First-principles data

According to a learned potential, on slabs that it relaxed and DFT didn't, Mn<sub>7</sub>F<sub>16</sub> (R-3, #148) has an area-weighted surface energy of the Wulff shape (MLIP-relaxed slabs, no DFT relaxation) of 0.41 J m⁻², a relative area of the predominant {hkl} family on the equilibrium crystal shape (ECS), from MLIP-optimized slabs without DFT reoptimization of 88 %, a flatness of the Wulff construction from slabs optimized with a machine-learned interatomic potential and not with DFT of 1, a Wulff shape elongation (MLIP-relaxed slabs, no DFT relaxation) of 1.5 and a Wulff particle sphericity Ψ (surface slabs relaxed by a machine-learning force field, not DFT) of 0.83.
At the a learned potential, on slabs that it relaxed and DFT didn't level, Sc5Te3 (P63/mcm) shows an area-weighted surface energy of the Wulff shape (MLIP-relaxed slabs, no DFT relaxation) of 0.896 J m⁻², a relative area of the predominant {hkl} family on the equilibrium crystal shape (ECS), from MLIP-optimized slabs without DFT reoptimization of 34 %, a flatness of the Wulff construction from slabs optimized with a machine-learned interatomic potential and not with DFT of 1, a Wulff shape elongation (MLIP-relaxed slabs, no DFT relaxation) of 1.05 and a Wulff particle sphericity Ψ (surface slabs relaxed by a machine-learning force field, not DFT) of 0.96.
At the a learned potential, on slabs that it relaxed and DFT didn't level, EuCu<sub>2</sub>O<sub>4</sub> (I4<sub>1</sub>/a, #88) shows an area-weighted surface energy of the Wulff shape (MLIP-relaxed slabs, no DFT relaxation) of 1.447 J m⁻², a relative area of the predominant {hkl} family on the equilibrium crystal shape (ECS), from MLIP-optimized slabs without DFT reoptimization of 53 %, a flatness of the Wulff construction from slabs optimized with a machine-learned interatomic potential and not with DFT of 1, a Wulff shape elongation (MLIP-relaxed slabs, no DFT relaxation) of 1.17 and a Wulff particle sphericity Ψ (surface slabs relaxed by a machine-learning force field, not DFT) of 0.93.
At the a learned potential, on slabs that it relaxed and DFT didn't level, Nb<sub>3</sub>W(PO<sub>4</sub>)<sub>6</sub> (R3, #146) (face: (1 0 4)) shows an area-weighted surface energy of the Wulff shape (MLIP-relaxed slabs, no DFT relaxation) of 1.00 J m⁻², a relative area of the predominant {hkl} family on the equilibrium crystal shape (ECS), from MLIP-optimized slabs without DFT reoptimization of 29 %, a flatness of the Wulff construction from slabs optimized with a machine-learned interatomic potential and not with DFT of 1.033, a Wulff shape elongation (MLIP-relaxed slabs, no DFT relaxation) of 1, a Wulff particle sphericity Ψ (surface slabs relaxed by a machine-learning force field, not DFT) of 0.96 and a Wulff area fraction of {104} from slabs relaxed with a machine-learned potential and not with DFT of 18 %.
At the a learned potential, on slabs that it relaxed and DFT didn't level, stannite-type copper cadmium tin sulfide (face: (1 0 1)) shows an area-weighted surface energy of the Wulff shape (MLIP-relaxed slabs, no DFT relaxation) of 0.61 J m⁻², a relative area of the predominant {hkl} family on the equilibrium crystal shape (ECS), from MLIP-optimized slabs without DFT reoptimization of 37 %, a flatness of the Wulff construction from slabs optimized with a machine-learned interatomic potential and not with DFT of 1.657, a Wulff shape elongation (MLIP-relaxed slabs, no DFT relaxation) of 1, a Wulff particle sphericity Ψ (surface slabs relaxed by a machine-learning force field, not DFT) of 0.90 and a Wulff area fraction of {101} from slabs relaxed with a machine-learned potential and not with DFT of 10 %.
According to a learned potential, on slabs that it relaxed and DFT didn't, MgInAlTe<sub>4</sub> (I-4, #82) (face: (1 1 2)) has an area-weighted surface energy of the Wulff shape (MLIP-relaxed slabs, no DFT relaxation) of 0.58 J m⁻², a relative area of the predominant {hkl} family on the equilibrium crystal shape (ECS), from MLIP-optimized slabs without DFT reoptimization of 38 %, a flatness of the Wulff construction from slabs optimized with a machine-learned interatomic potential and not with DFT of 1, a Wulff shape elongation (MLIP-relaxed slabs, no DFT relaxation) of 1.04, a Wulff particle sphericity Ψ (surface slabs relaxed by a machine-learning force field, not DFT) of 0.962 and a Wulff area fraction of {112} from slabs relaxed with a machine-learned potential and not with DFT of 0.00 %.
According to a learned potential, on slabs that it relaxed and DFT didn't, Hf4GeC2 (Cmcm) has an area-weighted surface energy of the Wulff shape (MLIP-relaxed slabs, no DFT relaxation) of 2.24 J m⁻², a relative area of the predominant {hkl} family on the equilibrium crystal shape (ECS), from MLIP-optimized slabs without DFT reoptimization of 51 %, a flatness of the Wulff construction from slabs optimized with a machine-learned interatomic potential and not with DFT of 1.023, a Wulff shape elongation (MLIP-relaxed slabs, no DFT relaxation) of 1.08 and a Wulff particle sphericity Ψ (surface slabs relaxed by a machine-learning force field, not DFT) of 0.90.
According to a learned potential, on slabs that it relaxed and DFT didn't, ZrFe<sub>3</sub>Ge<sub>2</sub> (Pmmn, #59) has an area-weighted surface energy of the Wulff shape (MLIP-relaxed slabs, no DFT relaxation) of 1.95 J m⁻², a relative area of the predominant {hkl} family on the equilibrium crystal shape (ECS), from MLIP-optimized slabs without DFT reoptimization of 46 %, a flatness of the Wulff construction from slabs optimized with a machine-learned interatomic potential and not with DFT of 1.12, a Wulff shape elongation (MLIP-relaxed slabs, no DFT relaxation) of 1.01 and a Wulff particle sphericity Ψ (surface slabs relaxed by a machine-learning force field, not DFT) of 0.95.